Simulation summary

Q: What does r2SCAN give for Gd2HfO5 (space group Pnma, orthorhombic)?
A: The elastic stiffness constant C11 is 201 GPa, the elastic stiffness constant C12 is 84.2 GPa, the elastic stiffness constant C13 is 78.9 GPa, the elastic stiffness constant C22 is 233 GPa, the elastic stiffness constant C23 is 98.8 GPa and the elastic stiffness constant C33 is 211 GPa.